First-principles data

Nb3 Pt4 Zn1 (I4/mmm, no. 139); DFT-PBEsol; bulk modulus B: 241 GPa
Co4 Hf1 Si4 Ta1 (Cmmm, no. 65); DFT (LDA); atomic volume: 12.4 Å^3/atom
Pb4 Sn1 Te5 (C2/m, no. 12); PET-MAD-S 1.6 (machine-learned potential); lowest optical phonon frequency at Γ (imaginary shown as negative): 28.83 1/cm
YAgSSe (P21); PET-MAD-S 1.6 (machine-learned potential); bulk modulus B: 62 GPa
C1 Hf2 N2 Ti2 (Imm2, no. 44); DFT-PBEsol; elastic-constant Debye temperature T_D: 534.3 K
Sn2OFI (Cmme); DFT-PBEsol; atomic volume: 21.4 Å^3/atom
Cd2 Mg2 S1 Te3 (Amm2, no. 38); DFT (r2SCAN); D_calc: 4.520 g/cm3; nearest-neighbor distance averaged over all atoms: 2.661 Å; a: 4.465 Å; b lattice parameter: 8.976 Å; unit-cell parameter c: 12.62 Å; average bond length from Te to its 4 closest atoms: 2.797 Å
Al1 As1 S3 Se1 (P1, no. 1); DFT-PBEsol; G_VRH: 12.35 GPa; Young's modulus E in the Hill approximation: 30.61 GPa; ν_H: 0.239; longitudinal wave speed c_L in a polycrystal: 3.365 km s⁻¹; S-wave velocity of the polycrystalline material: 1.971 km s⁻¹
TiMo2Ir (F-43m); hybrid DFT (HSE06) (remark: doubtful: it includes the strain energy of another functional's geometry); heat of formation: -0.35 eV/atom
C4 Mo1 Si2 Ti1 (P3m1, no. 156), pressurized to 8 GPa; DFT-PBEsol; atomic volume: 11.1 Å^3/atom
Hf2LiGa (Fm-3m); DFT (r2SCAN); D_calc: 10.15 g/cm3; nearest-neighbor distance averaged over all atoms: 2.846 Å; a: 6.572 Å; mean Li-site bond distance (CN = 8): 2.846 Å
Sb1 Se2 Y3 (Immm, no. 71); DFT (LDA); density of states within about 0.2 eV of the Fermi energy: 0.410 states/eV per atom